Calculations on orthorhombic Ca$_{6}$Pd$_{5}$Au (space group Immm) with r2SCAN meta-GGA yield a mean Bader basin volume (Ca) of 13.5 Å³, a mean Bader basin volume (Pd) of 29.8 Å³ and a mean Bader basin volume (Au) of 31.7 Å³.